DFT results

With r2SCAN+rVV10, we obtain for monoclinic Sc9Bi5O5 (space group C2/m) a shear modulus of 44 GPa and an E-modulus of 112 GPa.
Calculations on hexagonal LaCuO2 (space group P63/mmc) with r2SCAN yield a mass density of 5.38 g/cm^3, an energy relative to the most stable decomposition products of 19 meV/atom and a cohesive energy of the solid of 5.87 eV atom⁻¹.
With r2SCAN, we obtain for Sr2CeZrO6 (space group R3) a ΔHf of -3.46 eV atom⁻¹.
With HSE06, we obtain for Be3Ga4Si3B2N12 (space group Pc) a ΔHf of -0.96 eV atom⁻¹.
With HSE06+D3, we obtain for tetragonal CuBTe2 (space group I-42d) a cell volume per atom of 20.7 Å3/atom.
With LDA, we obtain for orthorhombic Ba7Ca8SnO16 (space group Pmn21) (compare: mixture) a V_LDA of 16.57 Å3/atom and an E_f (LDA) of -2.951 eV atom⁻¹.
Calculations on TaWB2 (space group Pmc21) with r2SCAN yield a theoretical band-gap energy of 0.00 eV.
With r2SCAN, we obtain for the (211) facet of MoSi2-type Au2Al a surface energy of 0.95 J m-2.
With r2SCAN+rVV10, we obtain for orthorhombic ordered Cd0.5Zn0.5SnN2 (space group Pmn21) a mass density of 6.82 g/cm^3, an energy relative to the most stable decomposition products of 51 meV/atom and a cohesive energy of the solid of 3.68 eV atom⁻¹.
Calculations on tetragonal La2MgPd2 (space group P4/mbm) with r2SCAN+rVV10 yield a γ (most stable face and termination) of 0.97 J m-2.
With r2SCAN, we obtain for tetragonal Ti5Si4 (space group P41212) a cell volume per atom of 15.1 Å3/atom.
Calculations on the (100) facet of monoclinic GeNb2Te2Se2 (space group P21/c) with r2SCAN+rVV10 yield an E_vac − E_VBM of 4.64 eV.
Calculations on the (11-2) surface of As3Se4 (space group C2/m) with r2SCAN+D4 yield a surface energy of 0.10 J m-2.
With the study of doping limits (r2SCAN, against HSE06's band edges), we obtain for cubic LiMg6InS8 (space group Fm-3m) a p-type doping limit relative to the valence band maximum of 1.07 eV, an EC − EF at the n-type doping limit of 0.73 eV and a lesser of the p-type doping limit above EV and the n-type doping limit below EC of 0.73 eV.
Calculations on the (112) facet of tetragonal Ta5Re2Pd (space group P4/mmm) with r2SCAN yield a workfunction of 4.67 eV.
With r2SCAN, we obtain for triclinic La2Si2O7 (space group P-1) a mass density of 4.81 g/cm^3 and a cohesive energy of the solid of 6.80 eV atom⁻¹. Experimentally, La2Si2O7 (monoclinic, P21/c) has a density of 4.85 g/cm³.
Calculations on the V_N^0 defect in orthorhombic Mn2TaWN4 (space group Pmmn) (N-rich) with r2SCAN yield an energy of formation of 1.88 eV.
Calculations on triclinic MgCdAlSi2N5 (space group P1) with HSE06 yield a theoretical band-gap energy of 3.90 eV.
Calculations on orthorhombic ScMnAl (space group Imma) with r2SCAN yield a mean formation energy of a set of vacancies of 2.04 eV.
With r2SCAN, we obtain for hexagonal Ga2BAs3O12 (space group P63/m) a net magnetization of 0.00 μ_B/atom.
Calculations on monoclinic KHf7TaC2N8 (space group Pm) with r2SCAN yield a cell volume per atom of 13.8 Å3/atom.
With HSE06, we obtain for triclinic NaSbTe3O12·H2O (space group P1) a theoretical band-gap energy of 2.08 eV.
Calculations on hexagonal LaPt2Al (space group P63/mmc) with r2SCAN yield a cell volume per atom of 20.8 Å3/atom.
Calculations on monoclinic Ga8O11F2 (space group C2/m) with r2SCAN+rVV10 yield a cell volume per atom of 11.6 Å3/atom.
With r2SCAN+rVV10, we obtain for Cd3TeSeS (space group P3m1) a cell volume per atom of 29.2 Å3/atom.
Calculations on orthorhombic Tl2SrO4 (space group Pnma) with HSE06 yield a theoretical minimum direct energy gap of 1.19 eV.
Calculations on tetragonal Fe5AlSb2 (space group I4/mmm) with r2SCAN yield a mass density of 6.91 g/cm^3, an energy relative to the most stable decomposition products of 119 meV/atom, a cohesive energy of the solid of 3.99 eV atom⁻¹ and a total density of states (TDOS) at EF of 0.48 per eV per atom.
Calculations on the (201) surface of Ti4Os5Ge (space group C2/m) with r2SCAN yield a workfunction of 4.27 eV.
With r2SCAN, we obtain for the (100) facet of normal spinel MgAl2O4 a surface energy of 1.42 J m-2. In experiments on MgAl2O4 (spinel, Fd-3m), the mean surface energy is 1.8 J/m² (surface enthalpy, average over faces, derived indirectly, oxide melt solution calorimetry).
Calculations on the (013) facet of orthorhombic La3P2N (space group Pnma) with r2SCAN yield a surface energy of 0.68 J m-2.
Calculations on the (111) facet of monoclinic MnFeCo (space group P21/m) with r2SCAN yield a workfunction of 4.55 eV.
With r2SCAN, we obtain for LiMg2Ni3Al2 (space group P4/mmm) a shear modulus of 41 GPa and an E-modulus of 101 GPa.